First-principles data

compound & symmetry & case & functional & remark & energy of substitution [eV] \\
\hline
YInO3 & P63cm & Ge substituting for O (site 3 of 4), 1 in 18 & r2SCAN+D3(BJ)-ATM & - & 9.1 \\
rhombohedral Na2AgPbCl6 & R3 & S substituting for Cl (SCl) (site 2 of 2), 1 out of 24 & r2SCAN & - & 2.2 \\
orthorhombic ZnSiO3 & Ibam & Sb substituting for Si (SbSi), 1 out of 12 & MACE-MPA-0 (machine-learned potential) & - & 5.1 \\
orthorhombic Ba2Au4AgSi3 & C222 & As substituting for Si (AsSi) (5-fold site), 1 out of 9 & PBEsol & - & -0.4 \\
YAu2Si2 & I4/mmm & In substituting for Si, 1 in 10 & HSE06 & - & 0.6 \\
monoclinic ordered In0.375Al0.625P0.125As0.875 & Cm & Ge substituting for Al (GeAl) (site 2 of 5), 1 out of 15 & LDA & doubtful: it includes the strain energy of another functional's geometry & 1.5 \\
tetragonal BaLa2FeS5 & I4/mcm & Al substituting for Fe (AlFe), 1 out of 4 & r2SCAN & - & -1.5 \\
cubic Rb2AcOsO6 & Fm-3m & Ba substituting for Rb (BaRb), 1 out of 8 & SCAN+rVV10 & doubtful: it includes the strain energy of another functional's geometry & -3.0 \\